Simulation summary

* Ge2Hf2SeTe in P4/nmm, #129: r2SCAN formation energy -0.88 eV/atom